When the reaction cyclo[C(CH2CH3)(SiH2)CHCHCHCH]* → (EtCp)* + SiH2* on Co/Si-terminated CoSi2(110) is calculated with harmonic transition-state theory on optB88-vdW//rev-vdW-DF2 (remark: the same calculation in rev-vdW-DF2 missed its lab check on barriers), the log10(k1/s⁻¹), forward step, T = 200 °C is 6.2, the log10(k1/s⁻¹), forward step, T = 300 °C is 7.7, the log10(k1/s⁻¹), forward step, T = 400 °C is 8.7 and the log₁₀(k_−1/s⁻¹), reverse step, per site with θ = 1 for each reacting adsorbate, T = 300 °C is 7.7.
We ran harmonic transition-state theory on rev-vdW-DF2 on the reaction Co(CH2CHCH2)(CO)3* → Co(CH2CHCH2)(CO)2* + CO* on Co/Si-terminated CoSi(100) precovered with 2.6 CH2CHCH2 per nm² (1.56 nm² cell) (remark: this method missed its lab check on clean surfaces' barriers; the barrier may be too high, as the path starts above the reactants' lowest state; may be too fast, as any rise to the separated fragments isn't counted) and found that its log10(k1/s⁻¹), forward step, T = 200 °C is 4.2, its log10(k1/s⁻¹), forward step, T = 300 °C is 5.9 and its log10(k1/s⁻¹), forward step, T = 400 °C is 7.1.
When the reaction Ru(EtCp)(dmpd)* + O* → Ru(EtCp)* + CH3C(CH2)CHC(CH3)CH2O* on Ru(0001) precovered with 7.5 O per nm² (1.59 nm² cell, dmpd: 2,4-dimethylpentadienyl) is calculated with harmonic transition-state theory on optB88-vdW//rev-vdW-DF2 (remark: the same calculation in rev-vdW-DF2 missed its lab check on clean surfaces' barriers; the barrier may be too low, as DFT didn't follow the whole path; the path may rise further; only an estimate, as no saddle converged; may be too fast, as any rise to the separated fragments isn't counted), the 200 °C forward rate constant per site at unit coverages, log10(k/s⁻¹) is -17.7, the 300 °C forward rate constant per site at unit coverages, log10(k/s⁻¹) is -12.1 and the 400 °C forward rate constant per site at unit coverages, log10(k/s⁻¹) is -8.1.
We ran harmonic transition-state theory on optB88-vdW//rev-vdW-DF2 on surface decomposition of N(CH₃)₂* to CH₃NCH₂* + H* on the Al termination of Ni₂Al₃(101̄1) (remark: the same calculation in rev-vdW-DF2 missed its lab check on barriers; the barrier may be too low, as DFT didn't follow the whole path) and found that its log10(k1/s⁻¹), forward step, T = 200 °C is 3.8, its log10(k1/s⁻¹), forward step, T = 300 °C is 5.5, its log10(k1/s⁻¹), forward step, T = 400 °C is 6.7 and its log₁₀(k_−1/s⁻¹), reverse step, per site with θ = 1 for each reacting adsorbate, T = 300 °C is 2.0.
When surface decomposition of SiHBr* to SiH* + Br* on the Si termination of Mo₅Si₃(110) is calculated with harmonic transition-state theory on rev-vdW-DF2 (remark: this method missed its lab check on barriers), the log10(k1/s⁻¹), forward step, T = 200 °C is 7.0, the log10(k1/s⁻¹), forward step, T = 300 °C is 8.0, the log10(k1/s⁻¹), forward step, T = 400 °C is 8.7 and the log₁₀(k_−1/s⁻¹), reverse step, per site with θ = 1 for each reacting adsorbate, T = 300 °C is 3.8.
When the reaction Al(Me-amd)Cl2* → Al(Me-amd)Cl* + Cl* on Al/Cu-terminated η2-CuAl(001) (axes b < c < a) (Me-amd: N,N'-dimethylacetamidinate) is calculated with harmonic transition-state theory on optB88-vdW//rev-vdW-DF2 (remark: the same calculation in rev-vdW-DF2 missed its lab check on barriers), the log10(k1/s⁻¹), forward step, T = 200 °C is 10.1, the log10(k1/s⁻¹), forward step, T = 300 °C is 10.5, the log10(k1/s⁻¹), forward step, T = 400 °C is 10.8, the log₁₀(k_−1/s⁻¹), reverse step, per site with θ = 1 for each reacting adsorbate, T = 300 °C is 5.3 and the log10 of the probability of reaction per surface impingement from the gas at 300 °C is 0.0.
When the reaction MoO2(acac)2* → MoO2(CH3C(O)CC(CH3)O)(acac)* + H* on Mo(110) precovered with 9.1 O per nm² (1.75 nm² cell, acac: acetylacetonate) is calculated with harmonic transition-state theory on optB88-vdW//rev-vdW-DF2 (remark: the same calculation in rev-vdW-DF2 missed its lab check on clean surfaces' barriers; the barrier may be too high, as the path starts above the reactants' lowest state; may be too fast, as any rise to the separated fragments isn't counted), the log10(k1/s⁻¹), forward step, T = 200 °C is 0.8, the log10(k1/s⁻¹), forward step, T = 300 °C is 3.0, the log10(k1/s⁻¹), forward step, T = 400 °C is 4.6 and the log10 of the reactive uptake coefficient at 300 °C, excluding site blocking by the layer is 0.0.
When CH₃N(CH)CH₂* dissociation to CH₃N(CH)CH* + H* on the RuAl(110) surface exposing both Al and Ru is calculated with harmonic transition-state theory on optB88-vdW//rev-vdW-DF2 (remark: the same calculation in rev-vdW-DF2 missed its lab check on barriers), the log10(k1/s⁻¹), forward step, T = 200 °C is 9.8, the log10(k1/s⁻¹), forward step, T = 300 °C is 10.3, the log10(k1/s⁻¹), forward step, T = 400 °C is 10.6 and the log₁₀(k_−1/s⁻¹), reverse step, per site with θ = 1 for each reacting adsorbate, T = 300 °C is 6.7.
We ran harmonic transition-state theory on r²SCAN+rVV10//rev-vdW-DF2 on TiI₄* + SiCl₃* -> TiI₃* + SiCl₃I* on Si/Ti-terminated Ti₅Si₃ (0001) (remark: the same calculation in rev-vdW-DF2 missed its lab check on barriers; run without spin, with rev-vdW-DF2's change with spin added; the program warned about an electronic state; the barrier may be too low, as DFT didn't follow the whole path) and found that its 200 °C forward rate constant per site at unit coverages, log10(k/s⁻¹) is -5.8, its 300 °C forward rate constant per site at unit coverages, log10(k/s⁻¹) is -2.6, its 400 °C forward rate constant per site at unit coverages, log10(k/s⁻¹) is -0.4 and its log₁₀(k_−1/s⁻¹), reverse step, per site with θ = 1 for each reacting adsorbate, T = 300 °C is -0.2.
When the elementary step CHCHCH* → CHCHC* + H* on the Al/Cu-terminated θ-CuAl₂(101) surface is calculated with harmonic transition-state theory on rev-vdW-DF2 (remark: this method missed its lab check on barriers; the surface itself rearranges), the log10(k1/s⁻¹), forward step, T = 200 °C is 1.8, the log10(k1/s⁻¹), forward step, T = 300 °C is 3.8, the log10(k1/s⁻¹), forward step, T = 400 °C is 5.2 and the log₁₀(k_−1/s⁻¹), reverse step, per site with θ = 1 for each reacting adsorbate, T = 300 °C is 4.4.
When cyclo[CH(SiH₂)CHCHCHCH]* → cyclo[CH(SiH)CHCHCHCH]* + H* on the Si/Ti-terminated C54-TiSi₂(131) surface (axes a < b < c) is calculated with harmonic transition-state theory on rev-vdW-DF2 (remark: this method missed its lab check on barriers; an adsorbate has partly split), the log10(k1/s⁻¹), forward step, T = 200 °C is 9.1, the log10(k1/s⁻¹), forward step, T = 300 °C is 9.8 and the log10(k1/s⁻¹), forward step, T = 400 °C is 10.3.
We ran harmonic transition-state theory on optB88-vdW//rev-vdW-DF2 on the reaction MoF* → Mo* + F* on Si-terminated Mo3Si(110) precovered with 14.8 Si per nm² (1.35 nm² cell) (remark: the same calculation in rev-vdW-DF2 missed its lab check on clean surfaces' barriers; the surface itself rearranges; the layer has a lower arrangement that the search missed; the barrier may be too high, as the path starts above the reactants' lowest state; the saddle has no imaginary mode on a rigid slab; a lower path, on which other bonds change too, may exist) and found that its log10(k1/s⁻¹), forward step, T = 200 °C is 4.0, its log10(k1/s⁻¹), forward step, T = 300 °C is 5.5 and its log10(k1/s⁻¹), forward step, T = 400 °C is 6.5.